DFT results

RPBE ΔSCF on r2SCAN+rVV10 geometries run on Mo(110)-(2×1)-O (θ = 1/2, 3-fold hollow sites), surface Mo atom (bonded to O and 10 Mo, and to S of the adsorbate; 1.0 Å below the adsorbate-free surface's top heavy atom) beside intact adsorbed BuSH, coverage 0.89 per nm² (remark: its lab check passed, but had no case like this; at best metastable, as a reacted form is lower) finished: core-level Mo 3d5/2 binding energy (from the Fermi level, calibrated to one measured line) = 228.04 eV, core-level Mo 3d5/2 binding-energy shift (relative to the substrate's own line) = 0.14 eV